Task: estimate the PBEsol on HSE06 geometries result for a complex of a substitutional Ga impurity at the Zr site and a substitutional N impurity at the O site in monoclinic ZrO$_2$ (space group P2$_1$/c, #14) (charge +1, spin 1/2, on the O site with 3 Zr at a mean 2.09 Å, about C1 symmetry, nucleus: Zr with 6 O at 2.03 to 2.30 Å and 1 N at 2.23 Å, 2.23 Å from the atom with the most spin) (remark: this charge is never the stable one; the isotropic part is numerically unsure by about 3 MHz; the isotropic part lacks core polarization).
Answer: a$_{iso}$(⁹¹Zr) 6.49 MHz